DFT results

| compound | space group | system | method | work function [eV] | experiment |
|---|---|---|---|---|---|
| CuFeCl4 | C2/m, No. 12 | free-standing 2D crystal, 2-layer | rev-vdW-DF2 | 6.39 | - |
| SrCu2O3 | Pmmn, No. 59 | (100) surface plane, d_slab = 4.0 Å | GGA-PBEsol | 4.36 | - |
| rock-salt HfN | Fm-3m, No. 225 | (001) surface plane, d_slab = 18.0 Å | LDA | 2.65 | HfN (Fm-3m): work function = 3.7 eV |
| TaSiC2 | R3m | (11-20) surface, 9.6 Å film | GGA-PBE | 3.75 | - |